DFT results

DFT-r2SCAN predicts that CuIn (No. 166) has an average DOS within approximately ±0.2 eV of the Fermi level of 0.347 states/eV per atom and a ⟨v$_F$⟩ of 12.54 10⁵ m/s.
DFT-PBEsol gives Ag$_3$Zn$_3$Ge$_2$ (No. 25) an average DOS within approximately ±0.2 eV of the Fermi level of 0.330 states/eV per atom.